| formula | system | method | remark | result |
|---|---|---|---|---|
| the aqueous cleavage of the Si-N bond of Si(NH2)2F-NHSiH3 (a cluster model of silicon nitride) by acid hydrolysis with H3O⁺ | 2 further explicit waters, etchant at 1 mol/L, associative path | LC-ωPBE-D3(BJ)/SMD//B3LYP-D4 | this method missed its lab check; the change with temperature is unreliable; probably overstates the barrier, as another protonated group would leave first; another path, with a much lower barrier, may be taken instead; ωB97M-V's Si-N barriers are far below those from measured etch rates | log10 of the Eyring rate constant per bond (s⁻¹) at 80 °C and 1 M etchant 6.8; log10 of the Eyring rate constant per bond (s⁻¹) at 160 °C and 1 M etchant 7.6 |
| Si-N bond scission by aqueous HF in Si(NHSiH3)2(OH)-NHSiH3 (a model cluster for Si3N4) | associative attack at 1 molar etchant, with 3 more water molecules included explicitly | PBE0-D3(BJ)/SMD//B3LYP-D4 | this method missed its lab check; the change with temperature is unreliable; ωB97M-V's Si-N barriers are far below those from measured etch rates | log10 of the Eyring rate constant per bond (s⁻¹) at 80 °C and 1 M etchant 3.5 |